AlN (aluminium nitride), boron–sulfur defect pair (B$_\text{Al}$–S$_\text{N}$), charge +1, atom: S with 1 B at 2.06 Å and 3 Al at 2.23 to 2.26 Å, part of the defect / DFT-r2SCAN / Bader charge of S (ground state) -1.57 e
substitutional vanadium on an molybdenum site in a-MoN, avg. over sites / PBEsol on r2SCAN geometries (remark: not checked against measurements; a learned potential made the glass; sites were chosen for an easy hop of the host's atom) / barrier to hop into a neighbouring Mo vacancy 1.10 eV
tetragonal tin(II) oxide, potassium–hydrogen defect pair (K$_\text{Sn}$–H$_\text{i}$), q = 0 / DFT-r2SCAN (remark: such values missed their lab check, which had only other elements) / initial-state Sn 3d binding-energy shift from the perfect crystal (one atom 4.8 Å from the defect's centre) 0.01 eV / initial-state Sn 3d binding-energy shift from the perfect crystal (one atom 5.3 Å from the defect's centre) -0.24 eV
gas-phase proton-transfer reaction Pt(CH$_{3}$)$_{2}$(CO)$_{2}$ + HI → Pt(CH$_{3}$)I(CO)$_{2}$ + CH$_{4}$ / CCSD(T)//ωB97X-D3(BJ) (remark: the same calculation in ωB97M-V missed its lab check on activation energies; its basis overbinds saddles with such heavy atoms, so the barrier is probably too low) / activation enthalpy at 298 K (from separated reactants, singlet path) 56.8 kJ/mol
Ga dangling bond (backed by two As and one O) with Mg in place of the Ga near the interface of Al2O3 on cation-terminated In0.5Ga0.5As(001), d = 0.4 Å into In$_{0.5}$Ga$_{0.5}$As, measured from interface 1 (Al$_{2}$O$_{3}$ on the upper, cation-terminated (001) face of In$_{0.5}$Ga$_{0.5}$As) / DFT-HSE06 (remark: one site in one model) / net spin moment (charge state 0) 0.00 μB / length of the Mg atom's shortest bond, to O (charge state 0) 1.888 Å / intrinsic atomic orbital (IAO) charge of the Mg atom (charge state 0) 1.50 e
acid hydrolysis of the W–O bond in the WO$_{3}$ cluster model WO$_{2}$(OH)-OWO$_{2}$OH by aqueous H$_{3}$O⁺, 2 more waters included explicitly, 1 mol dm⁻³ etchant, proceeds by hydrolysis / LC-ωPBE-D3(BJ)/SMD//B3LYP-D4 (remark: this method missed its lab check; rough, as its top isn't a saddle; the metal has fewer neighbors than in many solids, so may react far more easily than its film; the metal may hold too few waters; ωB97M-V's barriers on metals are below measured ones; forms with a further bridge, which can be much lower, were left out) / Gibbs energy barrier at 25 °C (largest rise from the reactants or any minimum reached first) 28.7 kJ/mol / log10 of the Eyring rate per bond in s⁻¹ (25 °C, 1 mol/L of etchant) 7.8
amorphous InGaZnO4 with 6.9 OH per nm², C atom (bonded to 3 H and C) of intact adsorbed Pt(MeCp)Me3, coverage 0.86 per nm² / r2SCAN on r2SCAN+rVV10 geometries (remark: one small patch, and a learned potential made the glass; the surface is metastable, as it has a lower form; partly dissociated, with a bond stretched by over 18%; a bond of the surface opens) / Bader charge of C (ground state) -0.01 e / Bader charge of C (with the core hole, counting its charge) -1.15 e / adsorbate's gain of Bader electrons with the core hole (which overstates the charge transfer) 0.14
diamond (carbon), germanium–oxygen defect pair (Ge$_\text{C}$–O$_\text{C}$), charge -1, spin 1/2, about C1 symmetry, nucleus: O with 1 C at 1.31 Å and 1 Ge at 1.71 Å, part of the defect, 1.88 Å from the atom with the most spin / r2SCAN on HSE06 geometries (remark: in a test radical the isotropic part was over 25% off the all-electron value) / isotropic ¹⁷O hyperfine coupling a -212 MHz / axial ¹⁷O hyperfine coupling b (A∥ = a + 2b) -11.2 MHz
silicon dangling bond with two Si neighbors and one O neighbor, near the interface between Si(001) and Al$_{2}$O$_{3}$, 0.6 Å into the Si from interface 2, the lower (001) face of Si against Al2O3, total charge 0, reaction: Si• + HF → Si-F + H / DFT-r2SCAN (remark: one path at one site in one model; the released atom ends up bonded, not free; an end point may not be fully relaxed; the path dips below its start; not checked against measurements) / energy of the initial state relative to the neutral dangling bond alone and HF in the gas -0.25 eV
oxidation of the Si–Si bond in the silicon cluster model SiH(OH)$_{2}$-SiH$_{3}$ by ClO⁻ in aqueous solution, 3 extra explicit H2O, [etchant] = 1 M, one-step oxidation, not the lowest path found / DLPNO-CCSD(T)/CBS//B3LYP-D4 plus ωB97M-V/SMD solvation (remark: this method missed its lab check; rough, as a constrained structure stands in for a saddle; only the oxidant's O transfer was searched, and its Cl transfer may be much faster) / Gibbs energy barrier at 25 °C (largest rise from the reactants or any minimum reached first) 49.1 kJ/mol
surface reaction RhF$_{6}$(ads) → RhF$_{5}$(ads) + F(ads) on Al/Rh-terminated RhAl(110) initially covered with C$_{2}$H$_{5}$ at 4.0 per nm², slab cell with a surface area of 1.01 nm² / harmonic transition-state theory on RPBE//rev-vdW-DF2 (remark: the layer rearranges into a higher form than its reference, and a lower one may exist; an adsorbed state may be short-lived; it may split as it lands; may be too fast, as any rise to the separated fragments isn't counted) / log10 of the forward rate constant in s⁻¹ (200 °C) 13.0 / log10 of the forward rate constant in s⁻¹ (300 °C) 13.1 / log10 of the forward rate constant in s⁻¹ (400 °C) 13.1
beta-Ga2O3 (space group C2/m), Ca on Ga's site next to Si on Ga's site, charge +1, spin 1/2, on the Ga site with 4 O at a mean 1.84 Å and the Ga site with 6 O at a mean 2.00 Å, about C1 symmetry, nucleus: Ga with 6 O at 1.93 to 2.06 Å, 2.06 Å from the atom with the most spin / r2SCAN on HSE06 geometries / quadrupole coupling eQVzz/h of ⁶⁹Ga 12.8 MHz / net spin on the atom (in its Voronoi cell) -0.006 electrons